MgSrO2 (Pnma) was studied in PBEsol, where its theoretical E_gap equals 3.06 eV. A neutral vacant Te site (site 6 of 6) in SnGe2Sb2Te6 (Cm) (33-atom cell, from the pure elements) was studied in LDA (remark: doubtful: it includes the strain energy of another functional's geometry), where its formation energy E_f equals 1.89 eV. Within MACE-MPA-0 (machine-learned potential), a neutral vacant Si site (next to 4 Ni) in Ni3CoSi8 (Cmmm) (24-atom cell, from the pure elements) is found to have a formation energy E_f of 1.01 eV. Neutral interstitial H in Ge4SnSiN8 (R3m) (28-atom cell, from the pure elements) was studied in PBEsol (remark: doubtful: it includes the strain energy of another functional's geometry), where its formation energy E_f equals 1.18 eV. A 2D sheet of SnNbS3Se (Cm) (1 layer) was studied in r2SCAN+D3(BJ), where its mean density of states in a window of roughly ±0.2 eV centred on EF equals 0.176 states/eV per atom. Within LDA, In4AgNiCo5Pd (Pmm2) is found to have a net magnetization of 0.47 Bohr magnetons per atom. Within revPBE+D3(BJ), the (1 0 0) surface of GeSiO4 (Pmn2_1) (5.6 Å film) is found to have an electron affinity of 5.24 eV. Within r2SCAN, a neutral Ge vacancy (site 1 of 3) in Ge3Si3N8 (Pm) (28-atom cell) is found to have a total spin magnetic moment of the cell of 4 Bohr magnetons and a highest spin magnetic moment among all atomic sites of 0.658 Bohr magnetons. Within LDA, a sheet of Ge3H (with Br for the outermost H) is found to have an IP of 5.49 eV. Ba2Fe4P3Br3 (Amm2) was studied in LDA (remark: doubtful: it includes the strain energy of another functional's geometry), where its formation energy equals -0.71 eV atom⁻¹. Within r2SCAN, Mo4S2AsTe5 (P3m1) (far pair) (remark: doubtful: the moment doesn't fit the electron count, so bands are partly filled on this k-mesh) is found to have a theoretical max. energy gap near EF of 0.217 eV and a theoretical HOMO-LUMO energy gap ΔEHL of 0.000 eV. ZnHgSeSO8 (Pm) was studied in SevenNet-l3i5 (machine-learned potential), where its maximum zone-centre vibrational frequency of the computational cell equals 1102 1/cm.